When Ba3Ho2O6 [Cmcm] is calculated with HSE06 (remark: 4f levels left out), the theoretical band gap is 4.00 eV.